First-principles data

ZnSO4 in I-4 | DFT-HSE06 | calculated smallest direct gap: 7.09 eV | crystal density: 2.82 g/cm3 | formation energy with respect to competing phases: -66 meV/atom [observed: ZnSO4 (Pnma): density 3.8 g/cm³]